HSE06 hybrid DFT gives LuAsO4 [P4/nbm] a calculated lowest direct bandgap of 5.259 eV.

r2SCAN meta-GGA gives Pb2Cd2SSe3 [Pm] a cell volume per atom of 25.3 A^3/atom.

DD-RSH-CAM predicts that NbFeAs [F-43m] has a calculated E_gap of 1.23 eV.

DFT (PBEsol) gives RuNiGaMg [Pmmm] a lowest zone-center optical phonon frequency (negative if imaginary) of 114.3 1/cm, a λ_ep of 0.201 and an electronic mean free path at T = 300 K of 14.53 nm.

r2SCAN meta-GGA predicts that Hg4Se3S [Amm2] (remark: without LO-TO splitting) has a maximum zone-center phonon frequency (no LO-TO splitting) of 234 1/cm.

Measurements on unstrained GeS2 (phase not stated) find a band gap of 3.4 eV. PBEsol+SOC predicts that GeS2 [P3_121] (under biaxial strain of -0.75% in the (0001) plane) has a calculated E_gap of 1.91 eV.

r2SCAN meta-GGA predicts that Mg2Cd2STe3 [Cm] (under biaxial strain of -2.4% in the (001) plane) has a first-shell S bond distance (max.) of 2.591 angstrom and an out-of-plane strain ε_⊥ for the (001) orientation of 2.888 %.

r2SCAN meta-GGA predicts that BaMgPH [P63mc] (-3% biaxial strain in the (0001) plane) (remark: without LO-TO splitting) has a maximum zone-center phonon frequency (no LO-TO splitting) of 1208 1/cm.

DFT (PBEsol) gives Sr2ScTaO6 [R-3] a formation enthalpy of -3.29 eV per atom.

r2SCAN meta-GGA predicts that Cs4Ca2MgZnAs4 [I-42m] has a formation enthalpy of -0.86 eV per atom.

HISS+SOC predicts that HfCu4Zn [F-43m] (remark: without LO-TO splitting) has a maximum zone-center phonon frequency (no LO-TO splitting) of 344 1/cm.

vdW-DF2 predicts that Li2IrGa [F-43m] has an electronic density of states near the Fermi level (within about 0.2 eV) of 0.316 states/eV per atom, an average electron speed at the Fermi level of 7.490 10⁵ m/s, an intraband plasma frequency ω_p (isotropic average) of 5.918 eV and a product of resistivity and electron mean free path, averaged over directions of 11.31 10⁻¹⁶ Ω m².